| formula | system | functional | isotropic hyperfine parameter A$_{iso}$ of ¹⁴N [MHz] | axial part b of the ¹⁴N hyperfine interaction (A∥ = a$_{iso}$ + 2b) [MHz] | ¹⁴N nuclear quadrupole coupling constant [MHz] | Voronoi atomic spin population ρ [electrons] |
|---|---|---|---|---|---|---|
| w-aluminum nitride | B-Zr pair (BAl–ZrAl), charge 0, spin 1/2, about C1 symmetry, nucleus: N with 3 Al at 1.86 to 1.87 Å and 1 Zr at 2.11 Å, 2.11 Å from the atom with the most spin | PBEsol on HSE06 geometries | -1.55 | 1.63 | -0.58 | 0.043 |